## La₃Ru₂NiSn₃ [No. 189]
DFT-PBEsol results
average volume per atom: 22 Å3/atom

## CdAsP [No. 5]
DFT-PBEsol results
remark: doubtful
reciprocal of the direction-averaged inverse hole effective mass: 0.731 mₑ

## CH₄N₂Se [No. 14]
SCAN0 results
calculated energy gap: 5.8 eV

## ScWRu [Imma]
MACE-MPA-0 (machine-learned potential) results
bulk modulus: 193 GPa

## RuCu₄Al₂ [No. 107]
MACE-MPA-0 (machine-learned potential) results
average volume per atom: 13 Å3/atom

## HfMoS₂Te₂ [No. 187]
DFT (LDA) results
formation energy per atom: -0.9 eV per atom

## YCrFeCoC [No. 47], -4.5% biaxial strain in the (001) plane, other dimensions held
DFT-PBEsol results
average distance from each atom to its closest neighbor: 2.036 Å
shortest bond length from C to its first coordination sphere: 1.856 Å
first-shell C bond distance (max.): 1.985 Å

## ordered Hf₀.₅Zr₀.₅TiVRu [No. 115]
DFT-r2SCAN results
net magnetization: 0.0 μ_B/atom

## Fe₂CrCSn [No. 123]
rMGGAC results
remark: doubtful
net magnetization: 0.5 μ_B/atom

## ordered GaP₀.₅Sb₀.₅ [No. 156]
DFT-r2SCAN results
formation energy per atom: -0.3 eV per atom

## ordered EuZnGe₀.₅Sn₀.₅ [No. 187]
DFT-PBEsol results
elastic stiffness constant C33: 43.37 GPa
elastic stiffness constant C44: 50.90 GPa
largest atomic spin magnetic moment: 6.799 μB
VRH Poisson's ratio: 0.207
v_L (polycrystal): 3.630 km/s
transverse sound velocity v_t of the polycrystalline aggregate: 2.207 km/s

## YAuOS [Cmme], -1% biaxial strain in the (001) plane
DFT-HSE06 results
first-shell Y bond distance (max.): 2.240 Å
out-of-plane strain normal to (001): 0.926 %

## Co₅Al [No. 38], spins ferromagnetic
BEEF-vdW results
remark: doubtful: it includes the strain energy of another functional's geometry
formation energy per atom: -0.1 eV per atom

## Cs₃RbOI₂ [No. 71], +2% biaxial strain in the (001) plane
r2SCAN+rVV10 results
calculated energy gap: 1.2 eV

## ordered K₀.₅Rb₂.₅AuBr₂ [No. 12]
DD-PBE0+SOC results
calculated energy gap: 5.0 eV

## In2Ga2N3As [P3m1], -0.8% uniaxial strain along [0001]
PET-OMAD-S (machine-learned potential) results
average volume per atom: 16 Å3/atom